Calculated properties

Crystal, Symmetry, Case, Method, Result
IrPt3Rh4, R-3m, -, HSE06, "near-Fermi-level density of states (DOS, window half-width ≈ 0.2 eV) 1.141 states/eV per atom"
hexagonal Ni3Sn, -, (10-10)-plane biaxial strain: +0.8%, PBEsol, "near-Fermi-level density of states (DOS, window half-width ≈ 0.2 eV) 0.602 states/eV per atom; strain-induced change in total energy 1.655 meV atom⁻¹; ⟨σ∥⟩ (tension positive) 2.579 GPa"